CaMg4SnBi2(0001) surface (P6_3/mmc, No. 194)
functional: DFT-r2SCAN
surface energy: 0.6 J/m2